Calculated properties

We ran HSE06-D3(BJ)//r²SCAN+rVV10 with a ωB97M-V cluster correction on the reaction N-H* + N-Zr(NMe2)3* → (N)2Zr(NMe2)2* + HNMe2 (later ligand exchange; following N-H* + Zr(NMe2)4 → N-Zr(NMe2)3* + HNMe2; the grafted Zr is bonded to one NH and one NH2 of the surface) on β-Si3N4(0001) with 6.0 NH2 and 6.0 NH per nm² (1.50 nm² cell) (remark: r2SCAN+rVV10 missed its lab check on barriers; may be largely strain) and found that its activation energy is 0.78 eV, its backward activation energy from the adsorbed product complex is 0.87 eV and its overall Ea (max. rise from any state to a later state, incl. desorption) is 0.78 eV.
When O_i close to the Ge(001)–GeO2 boundary (1.2 Å into Ge from interface 1, 2 Ge bonds at q = 0, 2 Ge bonds at q = -2) is calculated with hybrid DFT (HSE06) (remark: one site in one model; one charge is only metastable; its rebonding leaves an atom further out short of a bond; not converged with the cell's size; its depth differs with its charge; this method missed its lab check), the (0/-1) charge transition level above the Ge VBM is 1.60 eV, the (0/-1) charge transition level below the CBM of Ge is -0.93 eV, the 0/-1 trap level above the valence band edge of amorphous GeO2 is 5.15 eV, the depth of the (0/-1) defect level below the conduction band edge of amorphous GeO2 is 0.04 eV, the (0/-2) charge transition level above the Ge VBM is 1.05 eV and the (0/-2) charge transition level below the CBM of Ge is -0.38 eV.
We ran r²SCAN+rVV10 on rearranged bare monoclinic ZrO2(001) after replacement of 5.6 O/nm² with 2 F each (simulation cell with a 1.07 nm² cross-section parallel to the surface) and found that its ΔE_vac vs. the unmodified surface (referenced to the potential deep in the slab) is 0.79 eV.
When the complex formed by S incorporated on the C sublattice and vanadium incorporated on the Si sublattice in 4H-silicon carbide (4H polytype, charge +1, spin 1, on the quasi-cubic site of C and the quasi-cubic site of Si, about C3v symmetry, nucleus: Si with 3 C at 1.84 to 1.85 Å and 1 S at 2.18 Å, 3.73 Å from the atom with the most spin, mean of 3 alike) is calculated with DD-PBE0 on HSE06 geometries, the integrated spin magnetization in the atom's Voronoi volume is 0.011 electrons.
When HBr adsorbed on bare GaP(110) (coverage 0.80 per nm², intact) is calculated with r²SCAN+rVV10 (remark: at best metastable, as a reacted form is lower in r2SCAN+rVV10), the total Bader charge summed over the adsorbate atoms, net of nuclear charge is 0.05 e and the E_vac(after adsorption) − E_vac(before adsorption) is -0.39 eV.
We ran r²SCAN+rVV10 on a substrate-free ZrO2 film 6 cation layers thick, cut parallel to the (-111) plane of the monoclinic P21/c crystal (each face with 2 H2O taken up, 2 Gd-for-Zr substitution plus 1 O vacancy per 44 Å² cell, subsurface dopants in the second cation layer) (remark: not checked against measurements; sensitive to the arrangement of H; the k-mesh can miss a band edge; 4f levels left out) and found that its ionisation energy at the face closer to the dopants is 6.20 eV, its ionization potential on the side away from the dopants is 6.60 eV, its χ (dopant-side surface) is 1.95 eV, its EA (far face) is 2.34 eV and its theoretical Eg (counting any surface states) is 4.25 eV.
When the band of the antisymmetric C-H stretch of CH3 bonded to C (6 modes per cell) at the reacting site after the step SiH3(NiPr2) → SiH3* + NiPr2* on clean Mo(110) (cell covering 1.1 square nanometres) is calculated with rev-vdW-DF2 (remark: not checked against measurements; the product may have lower forms), the infrared intensity per cell for polarization perpendicular to the surface is 15 km/mol.
We ran r²SCAN+rVV10 on the reaction Si-C + CH3OH → Si-OCH3 + H-C of one molecule with one Si-C bond in amorphous Si-O-C network in which 9% of the atoms are C and none are H (model stoichiometry Si42C10O64) (for one 1.97 Å bond taken because it yields a low product, the attacked Si being bonded to 3 O and 1 C and the leaving C to 4 Si, with angles of 100°, 110° and 111° to that bond) (remark: this method missed its lab check on reaction energies; the glass is a bond-switching model) and found that its ΔGr (T = 25 °C, pi = 1 bar for every gas) is -2.17 eV, its ΔGr (T = 400 °C, pi = 1 bar for every gas) is -1.51 eV and its ΔGr (T = 900 °C, pi = 1 bar for every gas) is -0.69 eV.
We ran HSE06 ΔSCF on r²SCAN geometries on the complex formed by N incorporated on the O sublattice and interstitial H in C-type scandia (charge 0, atom: Sc with 5 O at 2.11 to 2.14 Å, 1 N at 2.14 Å and 1 H at 2.18 Å, 2.1 Å from the defect) (remark: such values missed their lab check, which had only other elements) and found that its Sc 2p binding energy shift with respect to the corresponding site in the pristine bulk is -0.38 eV and its Sc 2p BE shift referenced to the mean over Sc sites in the pristine host is -0.41 eV.
We ran HSE06+rVV10 on r²SCAN+rVV10 geometries on single Au atom on freestanding 1T-HfSe2 monolayer with one Se vacancy in the top Se layer (remark: the same calculation in r2SCAN+rVV10 missed its lab check) and found that its ETS for penetration vs. adatom on the pristine sheet is 0.69 eV.
When Sb on B's site in cubic BAs [F-43m] (net spin 1 μB at charge +1 and 0 μB at charge 0) is calculated with DFT (r2SCAN) (remark: such energies were too low in their lab check), the Eem for electron capture at q = +1 (vertical, if radiative) is 0.29 eV, the vertical photoionisation energy for electron release from charge state 0 is 0.51 eV, the Eem for hole capture at q = 0 (vertical, if radiative) is 0.87 eV and the vertical photoionisation energy for hole release from charge state +1 is 1.08 eV.
When the reaction Ni(PF3)3* → Ni(PF3)2* + PF3* on Al-terminated Ni2Al3(10-11) is calculated with r²SCAN+rVV10//rev-vdW-DF2 (remark: the same calculation in rev-vdW-DF2 missed its lab check; no saddle was found on the path; the top lies below the separated reactants or products), the proposed-path barrier height above the adsorbed initial state is -0.05 eV.
We ran r²SCAN + transition-state theory on hydrogen interstitial (H_i) in low-density amorphous InGaZnO4, density 5.24 g/cc (model 1 (168 atoms/cell)) (remark: a learned potential made the glass; the activation energy is too high, to judge by measurements) and found that its Arrhenius Ea of defect diffusivity D, charge +1, 100–400 °C is 1.21 eV and its log10 D0 (cm²/s), q = +1, 100–400 °C is -1.7.
We ran r²SCAN on r²SCAN+rVV10 geometries on an I atom (in H2ISi; bonded to Si, and to Cu of the surface) of reacted SiH2I2 (split into H2ISi (on Cu and O) and I (on Cu)) on bare, unpassivated (111) Cu2O (surface concentration Γ = 0.81 nm⁻²) (remark: another termination may be more stable; the surface is metastable, as it has a lower form; includes a rearrangement of the slab; other products may be lower) and found that its net Bader charge of the iodine atom in the ground state is -0.42 e, its I Bader charge (core-hole state, incl. hole charge) is 0.10 e and its number of electrons gained by the adsorbate on core-hole formation from Bader analysis, which overestimates the charge transfer is 0.35.
When the exchange reaction RuH2F3(g) + AlH3(g) → RuH3F2(g) + AlH2F(g) is calculated with CCSD(T)//ωB97X-D3(BJ) (remark: not checked against measurements; a species has a lower, rearranged form; a species is a high-lying doublet, not what would really form), the enthalpy of reaction at 298 K is -328.0 kJ/mol.
When one CO molecule in a-GeSe2 is calculated with rev-vdW-DF2 on r²SCAN+rVV10 geometries (remark: not checked against measurements; a learned potential made the glass; in some cells counted from a lower form of the glass), the dissolution energy at the most favourable site (referenced to the free gas, negative for binding, 5-cell median) is -0.27 eV.
When the third transition structure on the aqueous OH⁻ pathway for Si-Si bond breaking in Si(SiH3)(OH)2-SiH3 as a cluster model of silicon (no further explicit waters, etchant at 1 mol/L, associative path; at this point: H transfer) is calculated with B3LYP-D4/C-PCM, the Si(central)–Si(leaving) bond length is 4.110 angstrom and the unsigned wavenumber of the imaginary mode is 1133 1/cm.
When a Br atom (bonded to Ta of the surface; accepting an H bond from O) of reacted HBr (split into Br (on Ta) and H (on O)) on am-Ta2O5 with a surface OH concentration of 4.7 per nm² (surface concentration Γ = 0.79 nm⁻²) is calculated with HSE06 ΔSCF on r²SCAN+rVV10 geometries (remark: its lab check passed, but had no case like this; one small patch, and a learned potential made the glass; the surface is metastable, as it has a lower form; other products may be lower), the binding energy Eb of the bromine 3d5/2 level with respect to the vacuum level of the surface without adsorbates (calibrated to one measured line) is 73.18 eV.
When the reaction H2* → 2 H* on Si-terminated IrSi(011) (axes b < a < c) precovered with 12.7 H per nm² (1.57 nm² of surface per periodic cell) is calculated with harmonic transition-state theory on r²SCAN+rVV10//rev-vdW-DF2 (remark: the same calculation in rev-vdW-DF2 missed its lab check on clean surfaces' barriers; DFT didn't follow the whole path), the log10 of the forward rate constant in s⁻¹ at 200 °C is 10.0, the log10 of the forward rate constant in s⁻¹ at 300 °C is 10.2, the log10 of the forward rate constant in s⁻¹ at 400 °C is 10.3, the log10 kb (s⁻¹ per site, unit coverages) at 300 °C is 8.1 and the log10 of the reactive uptake coefficient at 300 °C, excluding site blocking by the layer is -1.3.
When the reaction Si2H6* → 2 SiH3* on Si-terminated PtSi(011) (axes b < a < c) precovered with 5.1 F per nm² (1.58 nm² of surface per periodic cell) is calculated with rev-vdW-DF2 (remark: this method missed its lab check on clean surfaces' barriers; only an estimate, as no saddle converged), the reverse Ea relative to isolated adsorbed products is 2.45 eV, the transition-state level on the energy profile, with the gas-phase reactant as zero is 1.56 eV and the transition-state destabilisation relative to the clean surface, both energies referenced to the gas (positive = less stable) is 1.36 eV.
When cation-codoped polar orthorhombic HfO2 containing La (6.25% of cation sites) and P (6.25% of cation sites) (fully relaxed Hf28La2P2O64 supercell, one special quasi-random structure) is calculated with r²SCAN+rVV10 (remark: the polar phase is strongly distorted), the mean static relative permittivity at constant strain is 29.3, the static dielectric constant along the long a axis at fixed strain is 22.0, the static dielectric constant along b at fixed strain is 28.7 and the static dielectric constant parallel to the polarization axis c at constant strain is 37.2.
We ran optB88-vdW//rev-vdW-DF2 on the reaction AlH3(N(CH3)3)* → AlH3* + N(CH3)3* on Al-terminated γ-TiAl(110) precovered with 8.8 CH3 per nm² (1.37 nm² of surface per periodic cell) (remark: the same calculation in rev-vdW-DF2 missed its lab check on clean surfaces' barriers; the surface itself rearranges; counts from the reactant's rearranged layer; the search may have missed a lower arrangement of the layer; may include a further rebuilding of the surface; the layer is metastable; only an estimate, as no saddle converged) and found that its transition-state level on the energy profile, with the gas-phase reactant as zero is -0.84 eV and its transition-state destabilisation relative to the clean surface, both energies referenced to the gas (positive = less stable) is 0.01 eV.
When the reaction Al* + F* + H(Me2amd)(g) → Al(Me2amd)* + HF(g) (Me2amd = N,N'-dimethylacetamidinate) at a top Al atom (originally bonded to 6 F) on (01-12) surface of α-AlF3 at its hexacoordinate site (simulation cell with a 1.92 nm² cross-section parallel to the surface) is calculated with HSE06-D3(BJ)//r²SCAN+rVV10 (remark: not checked against measurements), the ΔE_rxn for the ligand-uptake step is -0.92 eV.
We ran HISS on an O vacancy with 2 La in place of 2 Hf beside it near the interface of orthorhombic HfO2(100) on amorphous SiO2 (d = 0.7 Å from interface 1, in the o-HfO2 region) (remark: one site in one model; a lower state of another sort isn't counted; includes a wider rearrangement of the stack; a hybrid's energy for a metal is a doubtful reference; not checked against measurements) and found that its passivation reaction energy (negative if exothermic) exchanging atoms with double hcp La and hcp Hf (Fermi level at mid-gap of orthorhombic HfO2) is 0.47 eV.
We ran DFT (r2SCAN) on an O atom (bonded to 3 In and 1 Zn; 2.34 Å from the defect) at interstitial H (charge -1; as H on metal; nearest metals Zn at 1.7 Å, Zn at 2.0 Å, In at 2.0 Å, In at 2.8 Å and Zn at 3.3 Å) in amorphous InZnO_x (In/Zn = 1/2) (remark: not checked against measurements; a learned potential made the glass; it may ionize in a larger cell; usually not the lowest form at this charge; without the cell's charged background, about 0.2 eV higher per unit of positive charge; with the core hole its sign may differ) and found that its initial-state ΔBE(O 1s) vs. the O mean in the defect-free film is -0.70 eV and its initial-state O 1s core-level binding energy shift relative to the same atom in the defect-free structure is -0.53 eV.
We ran r²SCAN+rVV10 on (CH3)2NH adsorbed on the clean Au(111) surface (molecular adsorption, coverage 0.86 nm⁻²) (remark: this method missed its lab check; the real surface's reconstruction is left out) and found that its adsorption energy, negative when adsorption is favourable is -1.01 eV.
We ran DFT (r2SCAN) on a single interstitial V atom in a-NbN (relaxed from the largest voids, site-averaged) (remark: a learned potential made the glass) and found that its Bader partial charge of vanadium at the transition state of the lowest-activation-energy hop is 1.10 e, its volume enclosed by the zero-flux surfaces around V at the lowest-barrier hop's saddle point is 11.4 Å³, its local moment on the V atom at the top of the lowest migration barrier is 0.8 μB and its distance between V and the closest neighboring atom at the saddle point of the lowest-barrier jump is 1.91 angstrom.
When Se incorporated on the O sublattice in rutile stannic oxide (1×10²⁰ cm⁻³ neutral defects, Se displaced from the lattice site after relaxation) is calculated with HSE06 (partly with r²SCAN force constants) + T-matrix and Boltzmann transport (remark: the same calculation in r2SCAN missed its lab check), the mean phonon scattering rate at 1.5 THz due solely to defect-induced IFC changes is 1.3 ns⁻¹, the mean phonon scattering rate at 2 THz due solely to defect-induced IFC changes is 5.7 ns⁻¹, the mean phonon scattering rate at 3 THz due solely to defect-induced IFC changes is 81 ns⁻¹, the mean phonon scattering rate at 4 THz due solely to defect-induced IFC changes is 70 ns⁻¹, the mean phonon scattering rate at 6 THz due solely to defect-induced IFC changes is 75 ns⁻¹ and the mean phonon scattering rate at 8 THz due solely to defect-induced IFC changes is 110 ns⁻¹.
When the Si-N bond-breaking reaction in wet etching of silicon nitride (modeled as a Si(NH2)3-NH2 cluster) by aqueous HF2⁻ with NH4⁺ (1 M pre-complexed etchant, +3 explicit H2O, associative route) is calculated with ωB97M-V/SMD//B3LYP-D4 (remark: this method missed its lab check), the electronic energy change from the isolated reactants to intermediate 3 (adduct) is -109.5 kJ/mol.
We ran ωB97M-V/SMD//B3LYP-D4 on the aqueous Si(CH3)3-NHSiH3 + H2PO4⁻ reaction (Si–N cleavage, SiCN cluster model) (extra explicit H2O: 3, etchant: 1 mol/L, pathway: direct, no adduct) (remark: this method missed its lab check; ωB97M-V's Si-N barriers are far below those from measured etch rates) and found that its ΔG‡ component at 25 °C from the electronic energy in vacuum is 196.8 kJ/mol, its continuum solvation contribution to ΔG‡ at 25 °C is -176.1 kJ/mol, its ΔZPE term of the free-energy barrier ΔG‡ at 25 °C is 11.4 kJ/mol, its thermal enthalpy term in the activation free energy at 25 °C is 0.4 kJ/mol and its entropic contribution (−TΔS‡) to the Gibbs free energy of activation at 25 °C is 52.2 kJ/mol.
We ran harmonic transition-state theory on RPBE//rev-vdW-DF2 on SiH3N(CH3)2* → N(CH3)2* + SiH3* on Si-terminated Mo3Si(110) with 3.7 PF3 nm⁻² preadsorbed (1.35 nm² of surface per periodic cell) (remark: the layer rearranges into a higher form than its reference, and a lower one may exist; may be too fast, as any rise to the separated fragments isn't counted; the reactant is unbound in this method, so this means little) and found that its log10 of the forward rate constant in s⁻¹ at 200 °C is -1.0, its log10 of the forward rate constant in s⁻¹ at 300 °C is 1.7 and its log10 of the forward rate constant in s⁻¹ at 400 °C is 3.6.
We ran PBEsol on HSE06 geometries on the model's 10 O atoms bonded to four Al in the amorphous Al2O3 in a stack of amorphous Al2O3 film on amorphous InGaZnO4 (remark: atoms' shifts narrowly missed their lab check; one small model of the interface) and found that its avg. initial-state O 1s CLS vs. mean BE in the a-Al2O3 interior is 0.25 eV, its lowest value of the initial-state O 1s core-level shift (CLS) with the mean line inside the a-Al2O3 layer taken as zero is -0.13 eV and its O 1s ΔBE_max (initial state, vs. a-Al2O3 interior mean) is 1.08 eV.